First-principles data

a-InGaZnO4 obtained at a quenching rate of 3 K ps⁻¹, O atom (bonded to 1 In, 1 Ga and 1 Zn; 2.94 Å from the defect) at interstitial H (charge -1; as H on metal; nearest metals Zn at 1.7 Å, Ga at 1.8 Å, Ga at 3.0 Å, Zn at 3.3 Å and Ga at 3.3 Å) by LAK on r2SCAN geometries (remark: such values missed their lab check; a learned potential made the glass; usually not the lowest form at this charge; includes a lasting rearrangement of the glass) → quadrupole coupling C_Q of ¹⁷O 4.84 MHz